Calculated properties

Compound; Space group; Case; Theory; Metastable ε(2+/1+) − E_v [eV]; Metastable E_c − ε(2+/1+) [eV]; Metastable ε(1+/0) − E_v [eV]; Metastable E_c − ε(1+/0) [eV]
4H-SiC; #186; P(Si)-H(i) pair; HSE06; 1.82; 1.32; 0.87; 2.27